Simulation summary

PBEsol ΔSCF on r2SCAN+rVV10 geometries gives a surface W atom (bonded to 10 W, and to Al of the adsorbate; level with the adsorbate-free surface's top heavy atom; one of 3 alike) beside the adsorbed product of the step AlMe* → Al* + Me* (earlier: AlMe3 monomer dissociates at its bond to Me, then the fragment gives Me to the face) on adsorbate-free W (110) facet (surface coverage 0.88 nm⁻²) (remark: its lab check passed, but had no case like this; the product may have lower forms) a W 4f7/2 BE (vs. E<sub>F</sub>, one-point calibration to experiment) of 30.99 eV and a W 4f7/2 core-level shift with respect to the substrate line of -0.40 eV.
PBEsol ΔSCF on r2SCAN geometries gives a W atom (bonded to 1 O at 2.12 Å and 10 W at 2.67 to 3.23 Å; in the electrode's outer plane) in a stack of W(110)/amorphous Al<sub>2</sub>O<sub>3</sub>/W(110) stack (remark: atoms' shifts narrowly missed their lab check; one small model of the interface; the stack has a lower, rebuilt form) a Fermi-level-referenced W 4f7/2 binding energy (calibrated with one measured line) of 31.24 eV, a XPS binding-energy shift of W 4f referenced to the average line in the electrode's interior of 0.09 eV, a W 4f XPS shift (initial-state part, referenced to the average peak position inside the electrode) of 0.21 eV and a core-hole screening contribution to the W 4f binding energy shift from the average line position inside the electrode of -0.12 eV.
PBEsol ΔSCF on r2SCAN geometries gives a W atom (bonded to 1 C at 2.03 Å, 1 O at 2.55 Å and 9 W at 2.65 to 3.19 Å; bonded to the added C; in the electrode's outer plane) at C on O's site (1.5 Å outside the electrode's outer plane) in a stack of monoclinic-phase HfO<sub>2</sub>(010) capacitor with W(110) electrodes and 5.6 excess O atoms per nm² (remark: atoms' shifts narrowly missed their lab check; one small model of the interface) a Fermi-level-referenced W 4f7/2 binding energy (calibrated with one measured line) of 31.02 eV, an E<sub>B</sub>(W 4f) − mean E<sub>B</sub>(W 4f, defect-free electrode interior) of -0.12 eV, an initial-state W 4f CLS vs. the mean electrode-interior line without the defect of 0.00 eV and a final-state contribution to the W 4f core-level shift relative to the mean line inside the electrode without the defect of -0.12 eV.
r2SCAN ΔSCF on r2SCAN+rVV10 geometries predicts that a W atom (bonded to 6 F, and to Ge of the surface) of intact adsorbed WF6 on bare Ge(100), with buckled dimers (p(2×2)) (coverage 0.78 per nm²) (remark: its lab check passed, but had no case like this; partly dissociated, with a bond stretched by over 18%; its calibration, in a metal, may not carry over; less sure, as electrons probably drifted into a level that the hole pulls down; less sure for a transition metal in a compound) has a W 4f7/2 binding energy (referenced to the vacuum level of the adsorbate-free surface, calibrated to one measured line) of 40.54 eV.
HSE06 ΔSCF on r2SCAN+rVV10 geometries gives a W atom (in F5W; bonded to 5 F, and to N of the surface) of the adsorbed product of the step WF6 → WF5* + F* on clean (10-10)-oriented GaN surface (surface coverage 1.01 nm⁻²) (remark: its lab check passed, but had no case like this; its calibration, in a metal, may not carry over; the product may have lower forms; less sure, as electrons probably drifted into a level that the hole pulls down; functionals disagree widely; less sure for a transition metal in a compound) a W 4f7/2 binding energy (referenced to the vacuum level of the adsorbate-free surface, calibrated to one measured line) of 41.80 eV.
HSE06 ΔSCF on r2SCAN+rVV10 geometries predicts that a W atom (bonded to 2 O and 2 Cl, and to O of the surface) of intact adsorbed WO2Cl2 on OH-terminated α-cristobalite SiO<sub>2</sub>(101) bearing 4.9 single Si–OH groups per square nanometer (surface coverage 0.61 nm⁻²) (remark: its lab check passed, but had no case like this; its calibration, in a metal, may not carry over; less sure for a transition metal in a compound) has a W 4f7/2 binding energy (referenced to the vacuum level of the adsorbate-free surface, calibrated to one measured line) of 41.91 eV.
LAK ΔSCF on r2SCAN geometries gives a W atom (bonded to 1 H at 1.85 Å and 10 W at 2.70 to 3.24 Å; bonded to the added H; 3.1 Å into the electrode from the electrode's outer plane that the polarization points towards) at interstitial H (3.0 Å into the electrode from the electrode's outer plane that the polarization points towards) in a stack of orthorhombic Hf0.5Zr0.5O2 between W(001) electrodes (remark: atoms' shifts narrowly missed their lab check; one small model of the interface) a Fermi-level-referenced W 4f7/2 binding energy (calibrated with one measured line) of 31.12 eV and an E<sub>B</sub>(W 4f) − mean E<sub>B</sub>(W 4f, defect-free electrode interior) of 0.11 eV.
r2SCAN ΔSCF on r2SCAN+rVV10 geometries predicts that a W atom (in C5O5W; bonded to 5 C, and to 3 Ru of the surface) of the adsorbed product of the step W(CO)6 → W(CO)5* + CO* on bare Ru(0001) (coverage 0.99 per nm²) (remark: its lab check passed, but had no case like this; its calibration, in a metal, may not carry over; the product may have lower forms; less sure for a transition metal in a compound) has a W 4f7/2 BE (vs. E<sub>F</sub>, one-point calibration to experiment) of 31.14 eV.